DFT results

Compound & Symmetry & Case & Method & Remark & Result \\
\hline
tetragonal V$_2$ZrCaO$_8$ & I$\bar{4}$m2, no. 119 & $\mathrm{Li_{Ca}}$, under the most favorable growth conditions for the defect & r2SCAN with HSE06 band edges & - & formation energy (charge +2, Fermi level at VBM) 1.14 eV; formation energy (charge 0, Fermi level at VBM) 2.38 eV; formation energy (charge -1, Fermi level at VBM) 3.18 eV \\
monoclinic In$_2$Ag$_2$TeSe$_3$ & C2, no. 5 & $\mathrm{Co_{In}}$, under the most favorable growth conditions for the defect & r2SCAN+rVV10 with HSE06 band edges & - & formation energy (charge +2, Fermi level at VBM) 1.35 eV; formation energy (charge +1, Fermi level at VBM) 1.09 eV; formation energy (charge 0, Fermi level at VBM) 0.89 eV; formation energy (charge -1, Fermi level at VBM) 1.30 eV; formation energy (charge -2, Fermi level at VBM) 3.20 eV \\
orthorhombic bismuth selenide & - & $\mathrm{H_{i}}$, under the most favorable growth conditions for the defect & r2SCAN+rVV10 with HSE06 band edges & - & formation energy (charge +1, Fermi level at VBM) 0.16 eV; formation energy (charge -1, Fermi level at VBM) 2.53 eV \\
monoclinic Ag$_3$LaP$_2$S$_8$ & C2/c, no. 15 & $\mathrm{V_{S}}$, 8f position, fractional coordinates 0.13, 0.05, 0.02, synthesis conditions most favouring the defect & r2SCAN with HSE06 band edges & further charges may be stable & formation energy (charge +2, Fermi level at VBM) 0.14 eV; formation energy (charge +1, Fermi level at VBM) 0.47 eV; formation energy (charge 0, Fermi level at VBM) 0.82 eV \\